Formula & Space group & Case & Method & Remark & Result \\
\hline
a-Ga-Zn-O (cation ratio Ga:Zn = 2:1) & - & O atom (bonded to 1 Ga and 2 Zn; 2.95 Å from the defect) at an O vacancy (charge 0; the missing O was bonded to 2 Ga and 1 Zn; nearest metals Ga at 1.2 Å, Ga at 1.5 Å, Zn at 2.7 Å, Ga at 3.5 Å and Zn at 3.6 Å) & LAK on r²SCAN geometries & such values missed their lab check; a learned potential made the glass; includes a lasting rearrangement of the glass & ¹⁷O quadrupole coupling constant (C_Q) 4.37 MHz \\
wurtzite AlN & P63mc & Na on Al's site, charge +1, spin 3/2, about C3v symmetry, nucleus: Al with 4 N at 1.87 to 1.88 Å, 1.88 Å from the atom with the most spin, mean of 6 alike & DD-PBE0 on HSE06 geometries & the isotropic part lacks core polarization & ²⁷Al Fermi contact coupling A_iso -9.10 MHz; ²⁷Al anisotropic hyperfine constant b (A∥ = a + 2b) 0.31 MHz \\
ordered ZnSe₀.₂₅S₀.₇₅ & P4̄3m, No. 215 & Zn-site Sb, ordered compound, μ_i set to the pure elements & hybrid DFT (HSE06) & not checked against measurements & E_f(q = -1, E_F = E_VBM) 6.57 eV \\
sapphire (aluminum(III) oxide) & - & O-site Cl paired with Al-site Ge, charge -1, spin 1/2, about C1 symmetry, nucleus: Al with 5 O at 1.80 to 1.99 Å and 1 Cl at 2.12 Å, 4.4 Å from the atom with the most spin & DD-PBE0 on HSE06 geometries & - & e²qQ/h of ²⁷Al -4.88 MHz; local spin population from Voronoi analysis 0.007 electrons \\
gas-phase reaction Hf(NEtMe)(OMe)3 → Hf(NHMe)(OMe)3 + C2H4 & - & - & ωB97M-V//PBE0-D3(BJ) & not checked against measurements & free energy change ΔG for the reaction at 500 K, 1 bar -3 kJ/mol; free energy change ΔG for the reaction at 700 K, 1 bar -38 kJ/mol \\
monoclinic HfO2 & P21/c & S on O's site next to Ta on Hf's site, charge -1, spin 1, on the O site with 3 Hf at a mean 2.08 Å, about C1 symmetry, nucleus: O with 3 Hf at 2.12 to 2.24 Å and 1 Ta at 2.16 Å, 2.16 Å from the atom with the most spin & hybrid DFT (HSE06) & - & ¹⁷O principal hyperfine coupling constant (smallest in magnitude) 0.84 MHz; ¹⁷O principal hyperfine coupling constant (middle by magnitude) 4.65 MHz; principal component of A(¹⁷O) with the largest absolute value -5.23 MHz; core-polarisation term of the isotropic ¹⁷O HFCC 1.72 MHz \\
4H-carborundum & - & C-site Cl paired with Si-site P, 4H polytype, charge +1, spin 1/2, on the hexagonal site of C and the hexagonal site of Si, about Cs symmetry, nucleus: Cl with 3 Si at 2.20 to 2.46 Å, part of the defect, 2.46 Å from the atom with the most spin & DD-PBE0 on HSE06 geometries & - & ³⁵Cl quadrupole coupling constant 22.2 MHz; local spin population from Voronoi analysis 0.022 electrons \\
amorphous multicomponent oxide with In, Ga and Zn cations in a mole ratio of 1:4:1 & - & O atom (neighbours Ga at 1.93 Å (which has 3 O), Ga at 1.93 Å (4 O), Zn at 1.96 Å (4 O), In at 2.53 Å (6 O); 2.78 Å from the defect) at an O vacancy holding one H (charge +1; as H on metal; the missing O was bonded to 1 In, 2 Ga and 1 Zn; nearest metals Ga at 1.8 Å, In at 2.3 Å, Ga at 2.8 Å, Zn at 2.9 Å and Zn at 3.2 Å) & HSE06 ΔSCF on r²SCAN geometries & not checked against measurements; a learned potential made the glass; without the cell's charged background, about 0.2 eV higher per unit of positive charge & O 1s binding energy relative to the average for oxygen in the defect-free film 0.79 eV \\